{"formula": "Al4CuW", "sg": "I4/mmm, No. 139", "xc": "DFT (r2SCAN)", "ρλ along the c-axis [10⁻¹⁶ Ω m²]": 18.45}
{"formula": "CaY4Ba", "sg": "P4/mmm, No. 123", "xc": "DFT (PBEsol)", "elastic stiffness coefficient c33 [GPa]": 38.60, "elastic stiffness coefficient c44 [GPa]": 17.74, "Poisson's ratio (Voigt–Reuss–Hill average)": 0.281, "polycrystalline longitudinal elastic wave velocity v_l [km/s]": 3.299, "transverse elastic wave velocity in the polycrystal [km/s]": 1.821, "Debye characteristic temperature from elastic data [K]": 184.3}